DFT results

formula & system & theory & remark & result \\
\hline
Si(100)-(2×1) surface with every surface dimer terminated by one Cl per atom & etch step (*Ge)2(*GeCl)SiCl + Cl(g) → (*Ge)2SiCl2 + *GeCl• (Cl• breaking the Si-Ge dimer bond, from the Si side; Ge in place of three of the site's Si neighbours), 1.18 nm^2 surface supercell & r2SCAN+rVV10 & a structure isn't fully relaxed; its electronic state is in doubt; other bonds change too; the etchant has already bound at the start; the saddle may be that of another motion & zero-point correction to the activation barrier (from an intermediate) -0.02 eV \\
α-cristobalite SiO₂(101) surface with 4.9 single silanols/nm² & etch step (*O)2TiF2 + H2O(g) → (*O)TiF2(OH) + *OH (H2O breaking the Ti-O back bond; once the site has reacted with 1 HF; Ti in place of the reacting Si atom; the site also has a dative bond to *OH), supercell cross-section 1.63 nm² & r2SCAN+rVV10 & - & ZPE(TS) − ZPE(adsorbed reactant) -0.04 eV; ZPE(TS) − ZPE(separated reactants) 0.07 eV; zero-point energy correction to the adsorption energy prior to reaction 0.11 eV; change in zero-point energy from the separated reactants to the product 0.07 eV \\
Si₀.₅Ge₀.₅(100) 2×1 with a single H bonded to each dimer atom & etch step H2O2(g) → H2O (near the surface, with no covalent bond to it) + O (on its neighbour Si and the site's own Ge), with the surface's Si-Ge (the named bond) parted (the first reaction of H2O2 near the Ge-Si dimer bond of (*Ge)2(*SiH)GeH), 1.22 nm^2 surface supercell & r2SCAN+rVV10 & one random arrangement of the alloy & zero-point vibrational energy correction to the barrier from the adsorbed state -0.05 eV; zero-point correction to the apparent activation barrier, measured from the separated reactants -0.01 eV; ZPE correction to the adsorption energy before reaction 0.03 eV; zero-point vibrational energy correction to the reaction energy, separated reactants to product 0.04 eV \\